monoclinic GaBa3NaAs2Te2 in P2_1/c / HSE06 / theoretical Eg^dir: 1.63 eV / theoretical band gap including spin-orbit coupling: 1.48 eV
monoclinic Si9O4N6 in P2_1 / r2SCANh / theoretical Eg^dir: 2.72 eV / mass density: 2.63 g/cm^3 / formation energy with respect to competing phases: 72 meV/atom